First-principles data

Co₅Mg₂GeB₂ in P4/mbm, No. 127 | r2SCAN | Ge NQCC (absolute value): 38.5 MHz | position of the highest-frequency peak in the germanium NQR spectrum: 6.42 MHz | principal EFG component V_zz at the B site: 0.23 ×10²¹ V/m² | B quadrupolar asymmetry parameter η_Q: 0.96 | B NQCC (absolute value): 0.222 MHz | position of the highest-frequency peak in the boron NQR spectrum: 0.127 MHz
Rh₇Mg₄Ge₆ in Im-3m, No. 229 | r2SCAN | Ge NQCC (absolute value): 10.3 MHz | position of the highest-frequency peak in the germanium NQR spectrum: 1.72 MHz
TiSr₃Ge₂O₉ in P-3m1, No. 164 | r2SCAN | Ge NQCC (absolute value): 0.989 MHz | position of the highest-frequency peak in the germanium NQR spectrum: 0.165 MHz
Ga₃RuNi₂Sc₃ in P-62m, No. 189 | r2SCAN | Ni NQCC (absolute value): 28.2 MHz | position of the highest-frequency peak in the nickel NQR spectrum: 14.1 MHz | principal EFG component V_zz at the Ru site: 7.23 ×10²¹ V/m² | Ru quadrupolar asymmetry parameter η_Q: 0.00 | Ru NQCC (absolute value): 80.5 MHz | position of the highest-frequency peak in the ruthenium NQR spectrum: 24.1 MHz
MnAlTeO6 in C2/c | r²SCAN+U | Al NQCC (absolute value): 7.15 MHz | position of the highest-frequency peak in the aluminum NQR spectrum: 2.09 MHz | principal EFG component V_zz at the Te site: 9.32 ×10²¹ V/m² | Te quadrupolar asymmetry parameter η_Q: 0.16
FeCo₄CuSe₈ in F-43m, No. 216 | r2SCAN | Co NQCC (absolute value): 22.6 MHz | position of the highest-frequency peak in the cobalt NQR spectrum: 4.85 MHz | principal EFG component V_zz at the Fe site: -0.32 ×10²¹ V/m² | Fe quadrupolar asymmetry parameter η_Q: 0.00
Mg₃AsN in P4/mbm, No. 127 | r2SCAN | N NQCC (absolute value): 0.020 MHz | position of the highest-frequency peak in the nitrogen NQR spectrum: 0.015 MHz
ZnNiSi in P4/nmm, No. 129 | r2SCAN | Zn NQCC (absolute value): 13.6 MHz | position of the highest-frequency peak in the zinc NQR spectrum: 4.09 MHz | principal EFG component V_zz at the Si site: -2.26 ×10²¹ V/m² | Si quadrupolar asymmetry parameter η_Q: 0.00
Ba2Mn2S5 in C2/m | r2SCAN | Mn NQCC (absolute value): 10.8 MHz | position of the highest-frequency peak in the manganese NQR spectrum: 2.91 MHz
TaKCs₂Te₄ in I-42m, No. 121 | r²SCAN+rVV10 | K NQCC (absolute value): 3.41 MHz | position of the highest-frequency peak in the potassium NQR spectrum: 1.71 MHz | principal EFG component V_zz at the Ta site: -0.28 ×10²¹ V/m² | Ta quadrupolar asymmetry parameter η_Q: 0.00 | Ta NQCC (absolute value): 21.8 MHz | position of the highest-frequency peak in the tantalum NQR spectrum: 4.67 MHz
AlFe₂La in Pmma, No. 51 | r2SCAN | Al NQCC (absolute value): 3.83 MHz | position of the highest-frequency peak in the aluminum NQR spectrum: 1.11 MHz
Cu₂Pd₂V in C2/m, No. 12 | r2SCAN | Pd NQCC (absolute value): 81.1 MHz | position of the highest-frequency peak in the palladium NQR spectrum: 24.3 MHz | principal EFG component V_zz at the Cu site: -1.58 ×10²¹ V/m² | Cu quadrupolar asymmetry parameter η_Q: 0.59 | Cu NQCC (absolute value): 8.40 MHz | position of the highest-frequency peak in the copper NQR spectrum: 4.44 MHz
Al₄PtCaGe₂ in R-3m, No. 166 | r2SCAN | Ge NQCC (absolute value): 4.56 MHz | position of the highest-frequency peak in the germanium NQR spectrum: 0.761 MHz
Rb₃OCl in Pnma, No. 62 | r²SCAN+rVV10 | Cl NQCC (absolute value): 1.23 MHz | position of the highest-frequency peak in the chlorine NQR spectrum: 0.700 MHz
Cu₂RbCs₂Br₆ in P-1, No. 2 | r²SCAN+U+rVV10 | Rb NQCC (absolute value): 14.2 MHz | position of the highest-frequency peak in the rubidium NQR spectrum: 7.29 MHz | principal EFG component V_zz at the Cu site: -7.90 ×10²¹ V/m² | Cu quadrupolar asymmetry parameter η_Q: 0.06 | Cu NQCC (absolute value): 42.0 MHz | position of the highest-frequency peak in the copper NQR spectrum: 21.0 MHz
In₂Sr₂BaAs₄ in C2/m, No. 12 | r²SCAN+rVV10 | Sr NQCC (absolute value): 25.4 MHz | position of the highest-frequency peak in the strontium NQR spectrum: 4.23 MHz | principal EFG component V_zz at the In site: -7.58 ×10²¹ V/m² | In quadrupolar asymmetry parameter η_Q: 0.59 | In NQCC (absolute value): 142 MHz | position of the highest-frequency peak in the indium NQR spectrum: 22.9 MHz